Computed values

According to HSE, ZrGe3Se3S2 (P3m1, trigonal) has a computed band gap of 0.0 eV. At the HSE level, PbNi3O6 (Cmcm, orthorhombic) shows a computed band gap of 1.8 eV. According to HSEsol, Mg2SiSe4 (I-42m, tetragonal) has a computed band gap of 3.7 eV. In the lab, Sm2O3 (B-form, C2/m) shows an optical gap of 5.04 eV (film, 298 K, UV absorption edge). At the HSE level, Sm2O3 (C2/m, monoclinic) (remark: 4f levels left out) shows a computed band gap of 5.3 eV. At the HSE level, CsTl2GaF6 (P2_1/c, monoclinic) shows a computed band gap of 5.8 eV. According to DD-RSH-CAM with spin-orbit coupling, NaZnP (P4/nmm, tetragonal) has a computed band gap of 2.1 eV. According to DD-r²SCANH with spin-orbit coupling, BiAl(BO3)2 (R-3, rhombohedral) has a computed band gap of 5.5 eV. According to HSE, Rb2Pt3S4 (Fmmm) has a computed band gap of 2.5 eV. According to DD-r²SCANH with spin-orbit coupling, RbSbTe2 (R-3m, rhombohedral) has a computed band gap of 1.1 eV. At the r²SCAN level, HfPdAl (P6_3/mmc, hexagonal) shows a computed band gap of 0.0 eV. According to r²SCAN+U, LiAsF6 (R-3) has a computed band gap of 6.7 eV. At the GGA-PBE level, ScTa4C5 (I4/m, tetragonal) shows a computed band gap of 0.0 eV. According to HSE, CdAs2P2 (P2_1/c, monoclinic) has a computed band gap of 0.5 eV. At the r²SCAN+rVV10 level, Tl3PbInTe3 (Fmm2, orthorhombic) shows a computed band gap of 0.1 eV. At the GGA-PBE level, CaTiF6 (Fm-3m, cubic) shows a computed band gap of 4.7 eV. At the HSEsol level, Cu3BSe4 (I-42m, tetragonal) shows a computed band gap of 0.0 eV.